Simulation summary

amorphous indium gallium oxide (In:Ga = 1:1 in atomic ratio) with interstitial hydrogen by HISS + transition-state theory with r2SCAN prefactors (remark: a learned potential made the glass; the activation energy is too high, to judge by measurements) → σ(Ea) of the defect diffusivity across samples, q = +1, T = 100–400 °C 0.17 eV
interstitial H in amorphous Ga-Zn oxide (Ga:Zn = 1:1) by HISS + transition-state theory with r2SCAN prefactors (remark: a learned potential made the glass; the activation energy is too high, to judge by measurements) → σ(Ea) of the defect diffusivity across samples, q = +1, T = 100–400 °C 0.17 eV
interstitial H in a non-crystalline In-Ga-Zn mixed oxide (In:Ga:Zn = 1:1:4 by moles of metal) by HISS + transition-state theory with r2SCAN prefactors (remark: a learned potential made the glass; the activation energy is too high, to judge by measurements) → σ(Ea) of the defect diffusivity across samples, q = +1, T = 100–400 °C 0.12 eV
interstitial H in amorphous In-Ga-Zn oxide (In:Ga:Zn = 10:1:1) by HSE06 + transition-state theory with r2SCAN prefactors (remark: a learned potential made the glass; the activation energy is too high, to judge by measurements) → σ(Ea) of the defect diffusivity across samples, q = +1, T = 100–400 °C 0.21 eV
interstitial H in amorphous In-Ga-Zn oxide (In:Ga:Zn = 2:2:1) by DD-PBE0 + transition-state theory with r2SCAN prefactors (remark: a learned potential made the glass; the activation energy is too high, to judge by measurements) → σ(Ea) of the defect diffusivity across samples, q = +1, T = 100–400 °C 0.09 eV
amorphous indium zinc oxide (In:Zn = 1:3 in atomic ratio) with interstitial hydrogen by HSE06 + transition-state theory with r2SCAN prefactors (remark: a learned potential made the glass; the activation energy is too high, to judge by measurements) → σ(Ea) of the defect diffusivity across samples, q = +1, T = 100–400 °C 0.20 eV
interstitial H in a non-crystalline In-Ga-Zn mixed oxide (In:Ga:Zn = 3:1:1 by moles of metal) by HISS + transition-state theory with r2SCAN prefactors (remark: a learned potential made the glass; the activation energy is too high, to judge by measurements) → σ(Ea) of the defect diffusivity across samples, q = +1, T = 100–400 °C 0.14 eV
amorphous gallium zinc oxide (Ga:Zn = 2:1 in atomic ratio) with interstitial hydrogen by HISS + transition-state theory with r2SCAN prefactors (remark: a learned potential made the glass; the activation energy is too high, to judge by measurements) → σ(Ea) of the defect diffusivity across samples, q = +1, T = 100–400 °C 0.19 eV
interstitial H in a non-crystalline In-Ga-Zn mixed oxide (In:Ga:Zn = 1:4:1 by moles of metal) by DD-PBE0 + transition-state theory with r2SCAN prefactors (remark: a learned potential made the glass; the activation energy is too high, to judge by measurements) → σ(Ea) of the defect diffusivity across samples, q = +1, T = 100–400 °C 0.15 eV
an O vacancy in amorphous InGaZnO4 of low density (4.75 g/cm³) by HSE06 (relaxed in HSE06) + transition-state theory with r2SCAN prefactors (remark: a learned potential made the glass; not checked against measurements) → σ(Ea) of the defect diffusivity across samples, q = +2, T = 100–400 °C 0.13 eV
amorphous indium zinc oxide (In:Zn = 1:1 in atomic ratio) with interstitial hydrogen by HSE06 (relaxed in HSE06) + transition-state theory with r2SCAN prefactors (remark: a learned potential made the glass; the activation energy is too high, to judge by measurements) → σ(Ea) of the defect diffusivity across samples, q = +1, T = 100–400 °C 0.16 eV